Computed values

[PBEsol] VMnFe5Co (space group C2/m, monoclinic): phonon contribution to the resistivity at T = 300 K along the best-conducting axis = 16.56 μΩ·cm, average current spin polarisation with electron–phonon scattering alone = -6 %, magnitude of the average transport spin polarization (electron–phonon scattering only) = 6 %, max. current spin polarization P_max over all directions (e–ph scattering only) = 15 %
[PBEsol] CuBe4Al (space group F-43m, cubic): phonon contribution to the resistivity at T = 300 K along the best-conducting axis = 9.81 μΩ·cm, resistivity anisotropy ρ_max/ρ_min = 1.00, phonon contribution to the electrical resistivity at 77 K (Ziman formula) = 0.63 μΩ·cm, temperature coefficient of the phonon-limited resistivity at 300 K = 0.494 % per K, Drude relaxation time at 300 K = 25.2 fs, PBEsol plasma energy = 4.45 eV